Calculated properties

Mg2La2Ag3AuGa2 (space group C2) / GGA-PBEsol / heat of formation: -0.4 eV per atom
tetragonal Ca4SnAs (space group P4/mmm, No. 123) / r²SCAN / heat of formation: -0.9 eV per atom
trigonal HfZrTiS6 (space group P3m1, No. 156) / vdW-DF3-opt2 / heat of formation: -1.6 eV per atom
rhombohedral HfMoC2 (space group R3m, No. 160) / PBEsol+DMFT / maximum long-time d-shell magnetic moment in the paramagnetic phase: 0.021 μ_B / highest instantaneous on-site magnetic moment of the d electrons: 1.712 μ_B / QP mass enhancement: 1.032